Calculated properties

formula & symmetry & system & theory & remark & ⁸⁹Y HFC principal value (smallest in magnitude) [MHz] & ⁸⁹Y principal hyperfine coupling constant (intermediate in magnitude) [MHz] & ⁸⁹Y hyperfine A-tensor eigenvalue of largest magnitude [MHz] \\
\hline
cubic Y2O3 & Ia-3 & Al on Y's site next to N on O's site, charge +2, spin 1/2, on the Y site with 6 O at a mean 2.28 Å, about C1 symmetry, nucleus: Y with 6 O at 2.19 to 2.44 Å, 3.35 Å from the atom with the most spin & HSE06 & the isotropic part lacks core polarization & -4.98 & -5.04 & -7.49 \\
corundum (Al2O3) & - & yttrium–lanthanum complex (YAl–LaAl), charge +2, spin 1, about C1 symmetry, nucleus: Y with 9 O at 2.03 to 2.83 Å, part of the defect, 6.12 Å from the atom with the most spin & HSE06 & the isotropic part lacks core polarization & 2.82 & 3.32 & 3.41 \\